Formula, Space group, Method, Remark, Result
In2ScAlO6 (indium scandium aluminum oxide), R-3, PBEsol, -, elastic constant C13 72.18 GPa; elastic constant C33 221.4 GPa; elastic constant C44 72.94 GPa; Poisson's ratio from the Hill-averaged bulk and shear moduli 0.263; longitudinal acoustic velocity (polycrystalline average) 6.800 km/s; vt (polycrystal) 3.858 km/s
Ba3Sc2S6, I4/mmm, PBEsol, -, elastic constant C13 28.74 GPa; elastic constant C33 88.96 GPa; elastic constant C44 17.76 GPa; Poisson's ratio from the Hill-averaged bulk and shear moduli 0.299; longitudinal acoustic velocity (polycrystalline average) 4.694 km/s; vt (polycrystal) 2.515 km/s
intermetallic La2InGa, P4/mmm, HSE06, -, elastic constant C13 43.83 GPa; elastic constant C33 73.03 GPa; elastic constant C44 42.95 GPa; Poisson's ratio from the Hill-averaged bulk and shear moduli 0.276; longitudinal acoustic velocity (polycrystalline average) 3.695 km/s; vt (polycrystal) 2.055 km/s
intermetallic CaLa2Cu, R-3m, PBEsol, -, elastic constant C13 16.02 GPa; elastic constant C33 50.69 GPa; elastic constant C44 14.28 GPa; Poisson's ratio from the Hill-averaged bulk and shear moduli 0.356; longitudinal acoustic velocity (polycrystalline average) 2.617 km/s; vt (polycrystal) 1.236 km/s
B4NAs2Bi, I-4, PBEsol, -, elastic constant C13 93.98 GPa; elastic constant C33 270.9 GPa; elastic constant C44 141.7 GPa; Poisson's ratio from the Hill-averaged bulk and shear moduli 0.186; longitudinal acoustic velocity (polycrystalline average) 6.661 km/s; vt (polycrystal) 4.135 km/s
Mo2RuCu, P4mm, PBEsol, -, elastic constant C13 200.1 GPa; elastic constant C33 421.6 GPa; elastic constant C44 47.53 GPa; direction-averaged ωp 4.046 eV; in-plane Drude plasma frequency 4.013 eV; c-axis Drude plasma frequency 4.112 eV
KCd2BO3BrCl, R3, PBEsol, -, elastic constant C13 14.73 GPa; elastic constant C33 21.36 GPa; elastic constant C44 4.06 GPa; Poisson's ratio from the Hill-averaged bulk and shear moduli 0.339; longitudinal acoustic velocity (polycrystalline average) 3.255 km/s; vt (polycrystal) 1.605 km/s
InGa4Al3As8, R3m, PBEsol, -, elastic constant C13 34.66 GPa; elastic constant C33 136.7 GPa; elastic constant C44 33.95 GPa; Poisson's ratio from the Hill-averaged bulk and shear moduli 0.260; calculated Vickers hardness (empirical relation) 5.855 GPa; longitudinal acoustic velocity (polycrystalline average) 5.011 km/s
Cu2ZnCl4 (copper zinc chloride), P-42m, PBEsol, -, elastic constant C13 26.41 GPa; elastic constant C33 39.85 GPa; elastic constant C44 18.83 GPa; Poisson's ratio from the Hill-averaged bulk and shear moduli 0.328; longitudinal acoustic velocity (polycrystalline average) 3.440 km/s; vt (polycrystal) 1.739 km/s
Gd3Te2Se, P-3m1, PBEsol, not the ground state, elastic constant C13 55.08 GPa; elastic constant C33 87.20 GPa; elastic constant C44 61.01 GPa; maximum local spin moment 6.782 μB; Poisson's ratio from the Hill-averaged bulk and shear moduli 0.283; longitudinal acoustic velocity (polycrystalline average) 3.663 km/s
NiCu2Al, I4/mmm, PBEsol, -, elastic constant C13 142.0 GPa; elastic constant C33 217.6 GPa; elastic constant C44 87.09 GPa; direction-averaged ωp 7.168 eV; in-plane Drude plasma frequency 7.144 eV; c-axis Drude plasma frequency 7.216 eV
BiGaO2S, P4mm, PBEsol, -, elastic constant C13 62.33 GPa; elastic constant C33 135.8 GPa; elastic constant C44 30.76 GPa; Poisson's ratio from the Hill-averaged bulk and shear moduli 0.317; longitudinal acoustic velocity (polycrystalline average) 4.816 km/s; vt (polycrystal) 2.494 km/s
Cd4Mg3Se2Te5, R3m, PBEsol, -, elastic constant C13 28.41 GPa; elastic constant C33 66.21 GPa; elastic constant C44 11.60 GPa; Poisson's ratio from the Hill-averaged bulk and shear moduli 0.352; longitudinal acoustic velocity (polycrystalline average) 3.472 km/s; vt (polycrystal) 1.657 km/s
intermetallic SrPdZn, P-6m2, PBEsol, -, elastic constant C13 37.36 GPa; elastic constant C33 56.39 GPa; elastic constant C44 25.49 GPa; direction-averaged ωp 5.150 eV; in-plane Drude plasma frequency 5.620 eV; c-axis Drude plasma frequency 4.048 eV
LiGa3As2Te2, P-4m2, PBEsol, -, elastic constant C13 29.51 GPa; elastic constant C33 62.08 GPa; elastic constant C44 14.01 GPa; Poisson's ratio from the Hill-averaged bulk and shear moduli 0.309; longitudinal acoustic velocity (polycrystalline average) 3.729 km/s; vt (polycrystal) 1.960 km/s
magnesium gallium selenide (MgGa2Se4), P-42m, LDA, -, elastic constant C13 30.66 GPa; elastic constant C33 54.01 GPa; elastic constant C44 23.89 GPa; Poisson's ratio from the Hill-averaged bulk and shear moduli 0.299; longitudinal acoustic velocity (polycrystalline average) 3.914 km/s; vt (polycrystal) 2.095 km/s